DFT results

We ran r2SCAN on an O monovacancy with additional H and F near the interface of amorphous InGaZnO4 capped with amorphous SiO2 (model 2) (1.7 Å into the amorphous SiO2 from interface 1) (remark: one site in one model; the defect moves or rebonds away from this site; this method missed its lab check) and found that its relaxed O-H bond length, charge +2 is 0.978 Å, its harmonic O-H stretch wavenumber, charge state +2 is 3580 cm-1, its O-H stretch wavenumber with anharmonic correction, charge +2 is 3389 cm-1, its harmonic O–D stretching frequency, charge state +2 is 2606 cm-1 and its O-D stretch frequency including anharmonicity, defect charge +2 is 2505 cm-1.